According to DD-RSH-CAM, the point defect S_F in SbO2F (space group Cc) (remark: further charges may be stable) has a transition level below conduction band (+1/0) of 1.08 eV.

At the DD-RSH-CAM level, O vacancy in BaTiO3 (space group Amm2) (site 4e at 0.5 0.24 0.27) (remark: further charges may be stable; By its imaginary polar vibration the perfect crystal would distort at 0 K, and these numbers are for the undistorted form) shows a transition level below conduction band (+2/+1) of 1.09 eV.

According to r2SCAN with HSE06 band edges, the point defect Nb_Hf in Hf3GeO8 (space group P-43m) has a transition level below conduction band (0/-1) of 0.95 eV.

According to DD-RSH-CAM, the point defect V_Sb in K3Cd2SbO6 (space group C2/m) has a transition level below conduction band (-4/-5) of 0.48 eV.

At the DD-RSH-CAM level, the point defect V_O in Li4Ta3NbO12 (space group R3) (site 9b at 0.05 0.34 0.61) (remark: further charges may be stable) shows a transition level below conduction band (+1/0) of 1.33 eV.

At the r2SCAN with HSE06 band edges level, the point defect Sr_i in Sr2NbN3 (space group C2/c) (remark: further charges may be stable) shows a transition level below conduction band (+1/0) of 0.68 eV.

According to r2SCAN with HSE06 band edges, the point defect W_Nb in indium orthoniobate (space group C2/m) (remark: further charges may be stable) has a transition level below conduction band (+1/0) of 0.95 eV.

At the r2SCAN with HSE06 band edges level, the point defect Fe_Ba in Ba3(BO3)As (space group P63/mmc) (site 2b at 0 0 0.25) shows a transition level below conduction band (-1/-2) of 0.10 eV.

According to HSE06, the point defect V_Cd in MgCdSi2As4 (space group I-4) has a transition level below conduction band (-1/-2) of 1.23 eV.

According to r2SCAN+rVV10 with HSE06 band edges, O vacancy in Ba2OSe (space group Pmn21) (remark: further charges may be stable) has a transition level below conduction band (+1/0) of 0.42 eV.

According to r2SCAN with HSE06 band edges, the point defect C_O in magnesium orthotellurate (space group R-3) (site 18f at 0.03 0.2 0.4) (remark: further charges may be stable) has a transition level below conduction band (+1/0) of 1.51 eV.

At the HSE06 level, the point defect W_Zn in Zn3WN4 (space group Pmn21) (site 4b at 0.25 0.33 0.5) shows a transition level below conduction band (+1/0) of 1.47 eV and a transition level below conduction band (0/-1) of 0.95 eV.

According to r2SCAN with HSE06 band edges, the point defect Cr_Zn in Ba2ZnO3 (space group C2/c) has a transition level below conduction band (-1/-2) of 0.33 eV.

According to r2SCAN+rVV10 with HSE06 band edges, the point defect Cl_O in PtOF2 (space group Pca21) (remark: further charges may be stable) has a transition level below conduction band (+1/0) of 0.77 eV.

At the DD-RSH-CAM level, the point defect Cu_i in K3P6N11 (space group P4132) shows a transition level below conduction band (+1/-1) of 1.94 eV.

At the HSE06 level, Tb on Sr's site in SrZr4(PO4)6 (space group R-3) (remark: 4f levels left out) shows a transition level below conduction band (0/-1) of 0.60 eV.

According to DD-RSH-CAM, the point defect Ho_Li in Li2(OH)I (space group Pnma) (remark: 4f levels left out) has a transition level below conduction band (0/-1) of 0.85 eV.

According to r2SCAN with HSE06 band edges, the point defect Nb_Zr in wurtsalt ZnZrN2 (remark: further charges may be stable) has a transition level below conduction band (+1/0) of 0.82 eV and a transition level below conduction band (0/-1) of 0.52 eV.

At the r2SCAN+rVV10 with HSE06 band edges level, Cl on O's site in C10H6N2O4 (space group P-1) (site 2i at 0.29 0.43 0.92) shows a transition level below conduction band (0/-1) of 0.19 eV.

According to DD-RSH-CAM, the point defect Sb_Ge in TiGeO4 (space group P21/c) (remark: further charges may be stable) has a transition level below conduction band (+1/0) of 0.77 eV.

According to DD-RSH-CAM, the point defect F_O in titanium(IV) oxide(B) (space group C2/m) (site 4i at 0.13 0 0.5) (remark: further charges may be stable) has a transition level below conduction band (+1/0) of 1.34 eV.

According to r2SCAN+rVV10 with HSE06 band edges, the point defect Al_i in K3Al2As3 (space group P21/m) has a transition level below conduction band (0/-1) of 0.62 eV.

According to r2SCAN with HSE06 band edges, the point defect S_i in Y2OS2 (space group P21/c) (remark: further charges may be stable) has a transition level below conduction band (0/-2) of 1.15 eV.

At the r2SCAN+rVV10 with HSE06 band edges level, thulium incorporated on the potassium sublattice in K3NbSe4 (space group Pnma, orthorhombic) (site 8d at 0.06 0.55 0.29) (remark: further charges may be stable; 4f levels left out) shows a transition level below conduction band (+1/0) of 0.66 eV.